Compound & Space group & System & Theory & ΔE$_{sub}$ [eV] \\
\hline
Ti$_{2}$InN (titanium indium nitride) & P6$_{3}$/mmc, hexagonal & niobium on the indium site, 1 in 8 & DFT-HSE06 & 0.61 \\
AlB2-type yttrium disilicide & - & platinum on the silicon site, 1 in 16 & DFT-HSE06 & -4.00 \\
Ag$_{3}$SbTe$_{4}$ & C2/m, monoclinic & arsenic on the tellurium site (next to 4 Ag and 2 Sb), 1 in 12 & PET-MAD-S 1.6 (machine-learned potential) & 0.62 \\
Sc$_{2}$TiZnN (scandium titanium zinc nitride) & P2/m, monoclinic & aluminum on the zinc site, 1 in 6 & DFT-PBEsol & -0.56 \\
tantalum dioxide & I4$_{1}$/a, tetragonal & vanadium on the tantalum site, 1 in 8 & DFT-r2SCAN & -0.51 \\
Mg$_{5}$Zn$_{2}$In intermetallic & Fmmm, orthorhombic & cadmium on the indium site, 1 in 4 & DFT-PBEsol & 0.03 \\
Sr2AuGe3 & Fmmm & Zn substituting for Ge (site 2 of 2), 1 in 12 & DFT-HSE06 & 0.49 \\
HfZr$_{4}$TiN$_{6}$ (hafnium zirconium titanium nitride) & P3m1, trigonal & oxygen on the nitrogen site (site 1 of 6), 1 in 18 & DFT-r2SCAN & -1.59 \\